Computed values

Calculations on C14H10N4O6 [P21/c, monoclinic] with HSE06 yield a theoretical band gap of 2.80 eV. Calculations on CaPdCuP2 [I-4m2, tetragonal] with r2SCAN yield a NN P–P separation of 2.22 Å, a closest Cu–P contact distance of 2.43 Å, a closest Pd–P contact distance of 2.43 Å and a closest Ca–P contact distance of 3.07 Å.